Computed values

r²SCAN predicts that MnRh3Ga4 (P4/mmm) has a DOS(E_F) of 0.27 per eV per atom.